Q: What does LDA give for NaSrTa2O6 in Cmmm (+1% biaxial strain in the (001) plane)?
A: The volume per atom is 12.5 Å³ per atom.

Task: estimate the PET-OMAD-S (machine-learned potential) result for ZnTlGaO4 in R3m, #160 (uniaxial strain ε = +2% along [11-20]).
Answer: volume per atom 12.3 Å³ per atom